LiAlPb2O6 (R3); GGA-PBEsol (remark: doubtful); mean electronic relative permittivity 6.056; long-wavelength refractive index (mean over directions) 2.461
monoclinic ordered PtGeTe0.5S0.5 (P21), at 20 GPa; r2SCAN+SOC; calculated band gap 0.67 eV
SrMo2O4 (I41/amd); r2SCAN0; volume 13.1 Å³ per atom
rhombohedral Au4PtNi3 (R-3m); MACE-MPA-0 (machine-learned potential); bulk modulus 162 GPa
TiMoAl (P63/mmc); GGA-PBEsol; volume 15.3 Å³ per atom
orthorhombic Pt5PdAg2 (Amm2); PET-OMAD-S (machine-learned potential); transverse speed of sound in a polycrystal 1.805 km/s; elastic Debye temperature 244.2 K
Ta3VPd4 (I4mm); r²SCAN; density 13.33 g/cm³; mean distance to the nearest neighbour 2.662 Å; lattice constant a 4.590 Å; lattice constant c 12.05 Å; mean distance from Ta to its 14 nearest neighbours 2.937 Å; mean distance from V to its 14 nearest neighbours 2.927 Å
tetragonal ordered In2.5Ga0.5S4 (I-4), [110] axis strained by +2%, remaining dimensions unchanged; HSE06; density of states within about 0.4 eV of the Fermi level 0.230 states/eV per atom; energy relative to the unstrained cell 2.480 meV/atom; uniaxial stress, positive in tension 1.600 GPa
trigonal MoCl6 (P-31m), at 2 GPa; rVV10; lowest optical phonon at the zone centre (negative if imaginary) 91.89 cm⁻¹
tetragonal TaZrSi (I4/mmm), under +3% shear between [001] and [100]; PET-MAD-S 1.6 (machine-learned potential); energy relative to the unstrained cell 3.972 meV/atom; shear stress 2.373 GPa
monoclinic GaAlIn2N3Sb (Cm); rMGGAC (remark: doubtful); density of states within about 0.2 eV of the Fermi level 0.211 states/eV per atom
V2Ag3Zn (P4/mmm); r²SCAN (remark: not the ground state; doubtful); calculated band gap 0.00 eV
Ag2TeBr6 (R-3); HSE06+D3; volume 30.4 Å³ per atom
RhAsS (Pca21); GGA-PBEsol (remark: without LO-TO splitting); top optical phonon 381 cm⁻¹
trigonal ZnO (P3m1), (0001) in-plane biaxial strain of -2.4%; GGA-PBEsol; lowest optical phonon at the zone centre (negative if imaginary) 52.00 cm⁻¹
TaW2MoAs4 (Pmm2); GGA-PBEsol; resistivity at 300 K 22.9 μΩ cm
rhombohedral ordered Ga0.25Al0.75Sb0.25As0.75 (R3m), uniaxial [1-100] strain of -2.4%; mBJ; calculated smallest direct gap 1.199 eV
rhombohedral Y2CS (R3m); MS1 (remark: doubtful); hole mass (harmonic mean over directions) 0.473 m_e
tetragonal BiLaO2I2 (P4mm); rVV10; elastic constant C13 19.32 GPa; elastic constant C33 30.68 GPa; elastic constant C44 12.08 GPa; Poisson's ratio (Hill average) 0.266
AgZnVS4 (I-4); GGA-PBEsol; bulk modulus 32 GPa
SrGa2O4 (Fd-3m); r²SCAN; lowest optical phonon at the zone centre (negative if imaginary) 119.3 cm⁻¹; mean electronic relative permittivity 3.800; long-wavelength refractive index (mean over directions) 1.950; birefringence (extraordinary less ordinary index) 0.000
Ti2MoAlN2 (Imm2), at 16 GPa; HISS; density of states within about 0.2 eV of the Fermi level 0.448 states/eV per atom
LiO (P-6m2); GGA-PBEsol; energy relative to the C2/m structure 9.56 meV/atom
Ag2AuIn (R3m), on the lattice of Ag2ZnIn; PBEsol+D3 (remark: doubtful); mean Fermi velocity 10.18 10⁵ m/s